Calculated properties

Calculations on rhombohedral Sn2Cs2O3 (space group R-3m) with r2SCAN yield a formation enthalpy of -1.6 eV atom⁻¹.
With r2SCAN, we obtain for tetragonal ZnLaSi (space group P4/nmm) a formation enthalpy of -0.3 eV atom⁻¹.
Calculations on orthorhombic Bi3Ca2 (space group Immm) with r2SCAN yield a formation enthalpy of -0.7 eV atom⁻¹.
Calculations on rhombohedral CdSiBr6 (space group R-3) with HSE06 yield a formation enthalpy of -0.7 eV atom⁻¹.
Calculations on rhombohedral V2SbS (space group R3m) with r2SCAN yield a formation enthalpy of -0.3 eV atom⁻¹.
With PBEsol, we obtain for Na2AlGaTe4 (space group I-42m) a formation enthalpy of -0.6 eV atom⁻¹.
With PET-OMat-S (machine-learned potential), we obtain for trigonal ordered Hg0.5Zn0.5S0.75Se0.25 (space group P3m1) a formation enthalpy of -0.4 eV atom⁻¹.
Calculations on tetragonal SnPt2Sc (space group I4/mmm) with AM05 yield a formation enthalpy of -0.9 eV atom⁻¹.